DFT results

r2SCAN run on V_O in a-In-Zn-O (In:Zn = 5:1) (remark: a learned potential made the glass; probably too shallow; leaves out levels buried in the valence band; some of its traps are shallow in r2SCAN, and may ionise in a larger cell) finished: standard deviation over sites of the occupied Kohn-Sham defect level, charge 0 = 0.26 eV
r2SCAN run on amorphous InGaZnO₄ with an O vacancy, quenched at a rate of 270 K/ps (remark: a learned potential made the glass; probably too shallow; leaves out levels buried in the valence band; some of its traps are shallow in r2SCAN, and may ionise in a larger cell) finished: standard deviation over sites of the occupied Kohn-Sham defect level, charge 0 = 0.32 eV
HSE06 run on single H substituting for one O in amorphous Ga–Zn oxide of composition Ga:Zn = 1:1 (remark: a learned potential made the glass; not checked against measurements; leaves out levels buried in the valence band; some of its traps are shallow in r2SCAN, and may ionise in a larger cell) finished: standard deviation over sites of the occupied Kohn-Sham defect level, charge -1 = 0.51 eV
HSE06 run on interstitial H in a non-crystalline In-Ga-Zn mixed oxide (In:Ga:Zn = 2:1:2 by moles of metal) (remark: a learned potential made the glass; not checked against measurements; leaves out levels buried in the valence band; some of its traps are shallow in r2SCAN, and may ionise in a larger cell) finished: standard deviation over sites of the filled Kohn-Sham defect level (charge -1, as a hydroxyl beside two trapped electrons) = 0.42 eV